Calculated properties

At the LAK + Landauer transport level, Cu-for-Si substitution at the Σ9 (221)[1-10] STGB of fluorite-structured CoSi2 (0.79 at/nm² of solute) (remark: the same calculation in r2SCAN missed its lab check on pure metals' clean boundaries; may not be converged) shows an increase in resistance-area product over the clean boundary of -0.060 fΩ m², a resistance–area product (RA) of 1.99 fΩ m², a mean reflection coefficient for electrons of 61.6 % and an area-normalised Landauer conductance, G/A of 0.3094 ×10¹⁵ S/m². According to DFT-r2SCAN, a F-for-O substitution in wurtzite beryllium oxide (total magnetic moment 1 μB for q = -2 and 0 μB for q = -3, metastable configuration at q = -2) (remark: it has rearranged away from the named sites; one charge is never the lowest (negative U); such values missed their lab check) has an energy released on relaxing charge state -2 from the equilibrium geometry of charge state -3 to its own of 2.27 eV and an energy released on relaxing charge state -3 from the equilibrium geometry of charge state -2 to its own of 1.89 eV. According to RPBE//rev-vdW-DF2, the reaction HCOOH* → COOH* + H* on Mo(110) with 1.1 toluene per nm² preadsorbed (simulation cell of 1.75 nm² in the surface plane) (remark: the barrier may be too high, as the path starts above the reactants' lowest state) has an energy barrier for the surface reaction from the adsorbed initial state of 0.22 eV and an ETS − E(separately adsorbed products) of 0.74 eV. According to DD-PBE0 on HSE06 geometries, a Ca-for-Ga substitution neighboring a Sc-for-Ga substitution in wurtzite gallium nitride (space group P63mc, no. 186) (charge +1, spin 1, about Cs symmetry, nucleus: N with 3 Ga at 1.96 to 1.99 Å and 1 Ca at 2.25 Å, with the most spin, mean of 2 alike) has an isotropic hyperfine parameter A_iso of ¹⁴N of 12.1 MHz, a ¹⁴N anisotropic hyperfine constant b (A∥ = a + 2b) of 16.6 MHz, a ¹⁴N nuclear quadrupole coupling constant of 3.47 MHz and a spin-up minus spin-down electron count in the atom's Voronoi cell of 0.698 electrons. At the HISS level, a Ga-on-As antisite in zinc-blende gallium arsenide (total magnetic moment 0 μB for q = 0 and 1 μB for q = -1) (remark: the spin is unsure; such values missed their lab check) shows an energy released on relaxing charge state 0 from the equilibrium geometry of charge state -1 to its own of 0.32 eV, a mean number of phonons emitted (Huang–Rhys factor) on relaxing in charge state 0 from the charge -1 geometry of 23, an effective phonon energy at charge 0, 0/-1 configuration coordinate of 13 meV, an energy released on relaxing charge state -1 from the equilibrium geometry of charge state 0 to its own of 0.61 eV, a mean number of phonons emitted (Huang–Rhys factor) on relaxing in charge state -1 from the charge 0 geometry of 29 and an effective phonon energy at charge -1, 0/-1 configuration coordinate of 21 meV. According to DFT-HSE06, Ag on Si's site in 3C-SiC (space group F-43m) (3C polytype, charge -2, spin 1/2, about C3v symmetry, nucleus: C with 3 Si at 1.80 to 1.81 Å and 1 Ag at 2.15 Å, 3.51 Å from the atom with the most spin, mean of 3 alike) has an A_iso(¹³C) of 4.64 MHz, a ¹³C anisotropic hyperfine parameter b (A∥ = a + 2b) of 5.16 MHz, a spin-up minus spin-down electron count in the atom's Voronoi cell of 0.051 electrons, a Ns↑ − Ns↓ in the atom's PAW sphere of 0.002 electrons and a Np↑ − Np↓ in the atom's PAW sphere of 0.027 electrons. At the HSE06 on r²SCAN geometries level, an In atom (bonded to 5 O at 2.06 to 2.41 Å) in amorphous In2O3 (a-In2O3) (defect-free, melt-quenched sample 6) (remark: such values missed their lab check, which had only other elements; a learned potential made the glass) shows a quadrupole coupling constant C_Q of ¹¹⁵In of 241 MHz. At the ωB97M-V/SMD//B3LYP-D4 level, Si–O bond cleavage by aqueous OH⁻ in the low-k organosilicate cluster model Si(CH3)F2-OSiH3 (explicit solvation by 3 further H2O, 1 mol dm⁻³ etchant, by an associative mechanism) (remark: this method missed its lab check) shows an electronic energy of the reactant complex relative to the isolated reactants of -24.0 kJ/mol, an electronic energy ΔE of transition state 1 (hydrogen transfer and Si–O bond formation) referenced to the free reactants of -18.3 kJ/mol, an adduct-intermediate electronic energy measured from the reactants at infinite separation of -109.1 kJ/mol, an electronic energy of the second saddle point (Si-O breaking) relative to the separated-reactant asymptote of -56.4 kJ/mol and a ΔEel(separated reactants → product complex) of -87.2 kJ/mol. At the harmonic transition-state theory on r²SCAN+rVV10//rev-vdW-DF2 level, the reaction AlH(acac)* → Al(acac)* + H* on Al/Ru-terminated RuAl(110) (acac: acetylacetonate) (remark: the same calculation in rev-vdW-DF2 missed its lab check on barriers; the slab's lower magnetic state isn't used) shows a log10 of the forward rate constant in s⁻¹ at 200 °C of 11.1, a log10 of the forward rate constant in s⁻¹ at 300 °C of 11.5 and a log10 of the forward rate constant in s⁻¹ at 400 °C of 11.9. According to r²SCAN on HSE06 geometries, an Au interstitial in α-aluminum oxide (space group R-3c, no. 167) (charge 0, spin 1/2, about C1 symmetry, nucleus: Al with 5 O at 1.79 to 1.95 Å, 2.28 Å from the atom with the most spin) (remark: this charge is never the stable one; the isotropic part lacks core polarization) has an isotropic component of the aluminum-27 hyperfine interaction of 134 MHz and a b(²⁷Al) = (A∥ − A_iso)/2 of 8.42 MHz. At the PBE0-D3(BJ) on r²SCAN+rVV10 geometries level, the reaction Mg-O + NH3 → Mg-NH2 + H-O of one molecule with one Mg-O bond in non-crystalline MgSiO3 (one representative site: d(Mg–O) = 2.19 Å, attacked Mg neighbors 6 O, leaving O neighbors 1 Si + 3 Mg, ∠Mg–O–X = 90°, 90°, 99° from this bond) (remark: barely checked against measurements; a learned potential made the glass; other bonds change too; probably about 0.2 eV too low, to judge by coupled cluster on molecules; the search is unsure in glasses with a metal; includes the molecule's move from another atom, where it may react more easily; leaves out any barrier to the bond's final parting; a higher saddle may lie on the way) shows a barrier height from the molecule's lowest-energy configuration adjacent to the bond of 2.97 eV. According to r²SCAN+rVV10, the reaction SiH3CH3(g) + H* → SiH2CH3* + H2(g) (exchange with a surface group; the two bonds swap partners) at a surface Ge atom on H-covered Ge(110) (1.36 nm² cell) has a zero-point vibrational energy (ZPVE) correction to the barrier height, measured from the adsorbed state of -0.04 eV, a ZPE correction to the apparent activation barrier, measured from the separated reactants of -0.01 eV, a ZPE contribution to the adsorption energy of the precursor state before reaction of 0.03 eV and a change in zero-point energy from the separated reactants to the separated products of -0.10 eV. According to DFT-HSE06, a Hg-for-Ge substitution in rutile germania (space group P42/mnm, no. 136) (total magnetic moment 2 μB for q = 0 and 1 μB for q = -1) has a (−/0) defect level above the top of the valence band of 1.67 eV and a (−/0) defect level below the bottom of the conduction band of 2.11 eV. At the PBEsol at r²SCAN's lattice level, the C self-interstitial in diamond (carbon) (charge -2, Cs symmetry, local vibrational mode: the 3rd highest of 3 found about its light atoms) (remark: the structure may be metastable in r2SCAN) shows a harm. freq. of 1450 cm^-1. According to DFT-HSE06, a Gd-for-In substitution in ZnInGaO4 (indium gallium zinc oxide) (space group R3m, no. 160) (modeled as ordered, uncharged defect) (remark: its small supercell probably lowers the symmetry) has an on-site force constant of Gd along the softest direction of 8.9 eV/Å², an intermediate principal value of the onsite force-constant tensor Φii of the gadolinium atom of 18.2 eV/Å² and an on-site force constant of Gd along the stiffest direction of 18.2 eV/Å². According to optB88-vdW//rev-vdW-DF2, the reaction CH2CH(CH2)NC(CH3)NC(CH2)CH2* → CH3CNCH(CH2)CH2* + CH2C(CH2)N* on Al-terminated NiAl(100) (remark: the same calculation in rev-vdW-DF2 missed its lab check) has an energy barrier for the surface reaction from the adsorbed initial state of 0.91 eV. At the r²SCAN+rVV10 level, the reaction Si-O + HBr → Si-Br + H-O of one molecule with one Si-O bond in non-crystalline Si4O5N2 (a single typical 1.66 Å bond between the attacked Si (bound to 3 O, 1 N) and the leaving O (bound to 2 Si, bond angle 93°)) (remark: this method missed its lab check on reaction energies; a learned potential made the glass; the attacked bond doesn't fully break) shows a ΔEr with respect to the isolated gas molecule and the empty glass host (exothermic if < 0) of 1.24 eV. At the rev-vdW-DF2 with HSE06 band edges level, a Sb-for-C substitution in Si2CN4 (silicon carbodiimide nitride) (space group Aea2, no. 41) (atoms exchanged with reservoirs of the pure elements) (remark: not converged with the cell's size; not checked against measurements) shows a defect formation energy at mid-gap of 2.82 eV and a q minimizing the formation energy E_f(q) at EF = Eg/2 above the VBM of -1 e. At the DFT-r2SCAN level, an O vacancy with 2 N in place of 2 O beside it near the interface of orthorhombic HfO2(100) on amorphous SiO2 (located 0.7 Å inside the orthorhombic HfO2 layer from interface 1) (remark: one site in one model; the defect moves or rebonds away from this site; includes a wider rearrangement of the stack; the same calculation in HSE06 missed its lab check) shows a position of the 0/-2 level above the valence-band top of orthorhombic HfO2 of 4.56 eV. According to DFT-HSE06, a regular Si-O bond near the interface of amorphous Y2O3 on amorphous SiO2 (0.7 Å into the amorphous SiO2 from interface 1, total charge 0, reaction: among the atoms of Si-O + a free H atom, a step that breaks Y-O, Y-O and Si-O and forms Y-O, Y-O, Y-O and O-H) (remark: one path at one site in one model; an end point may not be fully relaxed; may include a change elsewhere in the stack; not checked against measurements) has an initial-state energy relative to the neutral site and a free H atom of 0.28 eV and a ΔEFS vs. the neutral site and an isolated H atom of -0.39 eV. According to RPBE//r²SCAN+rVV10, the reaction Br* + H* → HBr(g) (recombinative desorption) at an adatom and the nearest rest atom (Ge-Br and Ge-H) on otherwise clean Si(111)-2×2 with adatoms (1.54 nm² cell) (remark: r2SCAN+rVV10 missed its lab check on barriers; no saddle was found) has an activation energy Ea of 1.37 eV. According to PBEsol on r²SCAN geometries, a Ga-for-Al substitution in AlOs (space group Pm-3m, no. 221) (rich limits from the elemental reference phases or the onset of spontaneous vacancy formation, neglecting secondary compound phases) (remark: not checked against measurements) has a dissolution energy of Ga from bulk Ga (Os-rich) of 0.13 eV and a dissolution energy of Ga from bulk Ga (Al-rich) of 0.84 eV. According to DFT-r2SCAN, wurtzite ZnO alloyed with Be at 8.33% of the cation sites (film orientation (0001), biaxial strain -2%, one Zn44Be4O48 SQS, switching path: uniform, via layered hexagonal) (remark: the same calculation in r2SCAN+rVV10 missed its lab check; real films switch at far lower fields) has a forward-switching intrinsic Ec, from the steepest gradient of the energy–polarization path of 39.5 MV/cm and an intrinsic coercive field from the maximum slope of the switching path, backward of 40.1 MV/cm. At the ωB97X-D3(BJ) level, the product complex for the gas-phase protonolysis reaction PtF6 + HCl → PtClF5 + HF (spin triplet) shows a r_H–F (bond formed during the reaction) of 0.98 Å and a H-F Mayer bond order (bond formed by the reaction) of 0.81.